Computed values

When NiScP (100) (Pnma, no. 62) (thickness t = 12.5 Å) is calculated with DFT-PBEsol, the work function φ is 4.67 eV. We ran rVV10 on SeS (P212121) and found that its unit-cell parameter a is 6.707 Å, its lattice parameter b is 7.432 Å and its cell parameter along the c axis is 8.436 Å. We ran PBEsol+DMFT on Co₂Sc₇Se₂ (Imm2, no. 44) and found that its maximum dynamically screened moment of a d shell in the paramagnetic state is 0.099 μB, its largest instantaneous d-shell magnetic moment is 1.425 μB and its mass enhancement factor is 1.057. When a neutral vacancy on the germanium sublattice (VGe) (site 1 of 7) in Sn₂Ge₇C₃ (Cm, no. 8) (48-atom supercell, referenced to the pure elements) is calculated with DFT-PBEsol (remark: doubtful: it relaxed to a cell whose proportions differ from the given one's by over 8%), the formation energy is 1.58 eV. We ran DFT-HSE06 on a neutral vacancy on the phosphorus sublattice (VP) in In₃PAs₂ (P6₃mc, no. 186) (36-atom supercell, referenced to the pure elements) (remark: doubtful: it includes the strain energy of another functional's geometry) and found that its formation energy is 2.99 eV. We ran PBEsol+D3(BJ) on wurtzite-derived Mg₂SbN₃ (100) (Cmc2₁, no. 36) (thickness t = 15.4 Å) and found that its ionization energy is 4.92 eV. When AlCoTi (001) (Cmcm, no. 63) (thickness t = 6.0 Å) is calculated with mBEEF, the work function φ is 4.27 eV. When a (10-10) film of VRbBr₃ (≈13 Å thick, Rb → K substitution at the outermost Rb sites) is calculated with DFT-HSE06, the calculated VBM–CBM gap is 3.08 eV. When a neutral vacancy on the sodium sublattice (VNa) in RhLiNa₂H₆ (Fm-3m, no. 225) (40-atom supercell, referenced to the pure elements) is calculated with MACE-MPA-0 (machine-learned potential), the formation energy is 1.88 eV. We ran DFT-HSE06 on sulfur replacing oxygen (SO) in Nb₄SrLi₃O₁₂ (Im-3, no. 204) (1 out of 24) and found that its substitutional energy is 3.93 eV. When the (101) surface of Sc5Ag4Zn (P4/mmm) (9.9 Å film) is calculated with r2SCAN+D3(BJ)-ATM, the density of states within about 0.2 eV of the Fermi energy is 0.920 states/eV per atom. When RaI₄ (100) (P-1, no. 2) (thickness t = 17.4 Å) is calculated with DFT-HSE06, the ionization energy is 6.28 eV. When chlorine replacing oxygen (ClO) (next to 1 Al, 1 Cu and 2 In) in AlInCu₂O₄ (P2/m, no. 10) (1 out of 16) is calculated with DFT (LDA), the calculated largest spacing between adjacent energy levels near the Fermi level is 0.686 eV and the calculated energy gap between occupied and unoccupied states is 0.000 eV. We ran DFT-PBEsol on the (11-20) surface of CsNa5Bi2 (P3m1) (5.4 Å film) and found that its specific surface energy is 0.25 J/m^2. When ReB2-type RuB₂ (11-20) (thickness t = 8.7 Å) is calculated with PET-OMAD-S (machine-learned potential), the specific surface energy is 2.92 J/m^2. When Sn substituting for Co in La2FeCoO6 (R-3) (1 in 4) is calculated with r2SCAN+rVV10, the largest local magnetic moment (spin contribution) is 3.868 μB. When Ni₂La₃N₃P₂ (I4/mmm, no. 139) is calculated with DFT-HSE06 (remark: doubtful: it includes the strain energy of another functional's geometry), the formation energy per atom is -1.28 eV/atom. We ran TM on In₃Pd₄CaSr₂ (C222, no. 21) and found that its density of states within about 0.4 eV of the Fermi energy is 0.556 states/eV per atom. When Pb substituting for Ti in Ti3Pt (Pm-3n) (1 in 24) is calculated with AM05 (remark: doubtful: it includes the strain energy of another functional's geometry), the substitutional energy is 1.22 eV. When AgCoY₄ (001) (C2/c, no. 15) (thickness t = 11.6 Å) is calculated with HISS (remark: doubtful: it includes the strain energy of another functional's geometry), the specific surface energy is 1.21 J/m^2. When Pd3Au4 (Immm) is calculated with DFT-r2SCAN, the formation energy per atom is -0.11 eV/atom. We ran DFT (LDA) on MoW₆ (100) (C2/m, no. 12) (thickness t = 9.0 Å) and found that its density of states within about 0.2 eV of the Fermi energy is 0.750 states/eV per atom. We ran DFT-r2SCAN on Ti6Co7Al16 (Fm-3m) and found that its density of states within about 0.4 eV of the Fermi energy is 0.730 states/eV per atom. When a neutral gold-on-niobium antisite (AuNb) in AuCo₄Nb (F-43m, no. 216) (24 atoms per supercell) is calculated with DFT-r2SCAN, the density of states within about 0.4 eV of the Fermi energy is 0.873 states/eV per atom, the spin polarization near the Fermi level is -53.41 %, the M_tot per cell is 26.22 μB and the largest local magnetic moment (spin contribution) is 1.887 μB.